Crystal & Symmetry & System & Functional & Remark & Result \\
\hline
InGa2As3 & Cc & H in an interstitial position & r²SCAN & may include the filling of a band & interstitial hydrogen binding energy -1.88 eV \\
Ba5Ti2N6 & P-1 & - & r²SCAN & - & net spin moment 0.00 μB per atom \\
ordered Mg0.5Zn0.5Te & P-4m2 & face: (0 0 1) & r²SCAN & - & contribution of {001} to the surface area of the equilibrium crystal shape (ECS) 5 % \\
AlHf4N3 & P6_3/mmc & neutral Al-site vacancy & r²SCAN & - & M_tot(with vacancy) − M_tot(pristine) 0.00 Bohr magnetons \\